Formula  Case  Theory  Result
first transition state in the aqueous cleavage of the Ga-O bond of Ga(OH)2(H2O)-OIn(OH)2(H2O) (a cluster model of an oxide of In, Ga, Zn or Sn, such as IGZO or ITO) by HF  3 further explicit waters, etchant at 1 mol/L, a path on which the metal first binds the new group; at this point: Ga-F forms  B3LYP-D4/C-PCM  interatomic distance r(Ga-O) for the bond to the departing group 1.919 Å; modulus of the imaginary frequency ωi 87 cm^-1; d(Ga–F) of the forming bond 2.587 Å; attack angle relative to the bond to the leaving group 80 °
gaseous GaOI⁻  doublet, anion of: iodooxogallium  ωB97X-D3(BJ)  Ga–O interatomic distance 1.709 Å; Ga–I interatomic distance 2.687 Å; ∠I–Ga–O 126 °